Calculated properties

Compound  Space group  Case  Functional  Remark  Result
N8 Nb5 Ti3  P2/m  -3% [010] uniaxial strain  DFT-PBEsol  doubtful: the average over energy may be far from the value at the Fermi level itself, and can even change the other way  electronic density of states near the Fermi level (within about 0.4 eV) 0.444 states/eV per atom
Nb1 S5 Ta1  Imma  -  PW91  doubtful: the average over energy may be far from the value at the Fermi level itself, and can even change the other way  electronic density of states near the Fermi level (within about 0.4 eV) 0.421 states/eV per atom
Co2 Fe2 Ni7 Ti1  P-4m2  lattice fixed to that of MnFe2Co2Ni7  DFT-PBE  doubtful  electronic density of states near the Fermi level (within about 0.4 eV) 0.715 states/eV per atom; spin polarization ratio near the Fermi energy -41.89 %; largest local magnetic moment (spin contribution) 2.763 μB
Be2Mn  P63/mmc  +1.6% biaxial strain in the (0001) plane  DFT-PBEsol  -  electronic density of states near the Fermi level (within about 0.4 eV) 0.653 states/eV per atom; strain energy 5.770 meV atom⁻¹; half-trace of the in-plane stress tensor (compression negative) 7.041 GPa
ordered Si1.5Ge0.5C  Cm  pressurized to 9 GPa  GFN1-xTB (tight binding)  -  electronic density of states near the Fermi level (within about 0.4 eV) 0.194 states/eV per atom
Fe2 Pd1 Ru1  P4/mmm  -  DFT-PBE  doubtful  electronic density of states near the Fermi level (within about 0.4 eV) 1.250 states/eV per atom; largest local magnetic moment (spin contribution) 2.852 μB
Ag2 Au1 Co1  Pmm2  alternating spin-up and spin-down (010) planes  DFT-PBEsol  -  electronic density of states near the Fermi level (within about 0.4 eV) 0.926 states/eV per atom; largest local magnetic moment (spin contribution) 1.721 μB; total energy with respect to the ferromagnetically initialised solution 14.47 meV per Co atom
SnSi7C4  P3m1  -  GFN1-xTB (tight binding)  -  electronic density of states near the Fermi level (within about 0.4 eV) 0.222 states/eV per atom
LuW6Sn6  P6/mmm  -  DFT-PBE  -  electronic density of states near the Fermi level (within about 0.4 eV) 0.535 states/eV per atom
As2 B3 Ga3 N4  P3m1  lattice fixed to that of Ga3B3N4P2  optB88-vdW  -  electronic density of states near the Fermi level (within about 0.4 eV) 0.310 states/eV per atom
C7 Ta6 Zr1  R-3m  -1% [0001] uniaxial strain  DFT-PBEsol  -  electronic density of states near the Fermi level (within about 0.4 eV) 0.294 states/eV per atom; strain energy 1.641 meV atom⁻¹; uniaxial stress (tension positive) -4.730 GPa
Nb2Co2CuAg  Pmma  +1.5% shear strain between [100] and [010]  r2SCAN+rVV10  -  electronic density of states near the Fermi level (within about 0.4 eV) 0.954 states/eV per atom; spin polarization ratio near the Fermi energy -0.52 %; largest local magnetic moment (spin contribution) 1.666 μB